Calculated properties

In the lab, GeBi2Te4 (R-3m) shows a band gap of 0.2 eV (0 K). When GeBi2Te4 (R3m, rhombohedral) is calculated with rev-vdW-DF2, the calculated band gap is 0.31 eV.